Calculated properties

GGA-PBEsol run on hexagonal ruthenium metal [P6_3/mmc], atomic Br adsorbate on the (0001)-oriented surface, unreconstructed, with the B step (close-packed, with a triangular microfacet), on the vicinal (01-19) surface with terraces 10.5 Å wide on average, between A and B steps in turn, one Br per 8.1 Å of step, with Br in the terrace's middle, in an hcp hollow, bonded to 3 Ru of the terrace finished: Δz above the unrelaxed top layer of the terrace = 1.97 Å, minimum Br-Ru distance = 2.54 Å